Compound, Space group, experimental value, Theory, Result
BrCuO2Pb, Cmmm, -, r2SCANh, computed least direct gap 0.81 eV; density 6.55 g/cm³; energy above competing phases 62 meV/atom
hexagonal KLiO4S, -, density = 2.393 g/cm³, DFT-HSE06, computed least direct gap 7.27 eV; density 2.35 g/cm³; energy above competing phases -12 meV/atom
CsMnBr3, P63/mmc, -, r2SCAN+U+rVV10, computed least direct gap 4.08 eV
LiScSiO4, Pnma, -, DFT-HSE06, computed least direct gap 6.66 eV; density 3.20 g/cm³; energy above competing phases -12 meV/atom